First-principles data

We ran HSE on ZnPSe₂S (C2/m) and found that its formation enthalpy is -0.43 eV/atom. When Pt8GeB3 (P-3m1) is calculated with r²SCAN, the K_0 is 207 GPa. When Al₃Ti₂N (P6₃/mmc) is calculated with GGA-PBEsol, the V/N is 14.2 Å³ per atom. When TaHf₅C₄ (C2/m) is calculated with r²SCAN, the V/N is 14.4 Å³ per atom. When vaterite-type YBO3 (C2/c) is calculated with r²SCAN, the ρ is 4.50 g cm⁻³, the formation energy with respect to competing phases is -83 meV atom⁻¹ and the cohesive energy per atom is 7.14 eV/atom. We ran r²SCAN on the (101) surface of Li2CaMgAl2N4 (Pc) and found that its surface energy per unit area is 1.31 J/m2. We ran HSE on SnCs₄Se₄ (P4̄3n) and found that its computed energy band gap is 3.01 eV. We ran r²SCAN on a (001) slab of AlTcTi₂ (Pmma) (slab: large) and found that its Cl adsorption energy (r2SCAN) is -2.06 eV, its adsorption energy of OH calculated with the r²SCAN functional is -1.90 eV and its E_ads(Cl) − E_ads(OH) (r²SCAN) is -0.15 eV.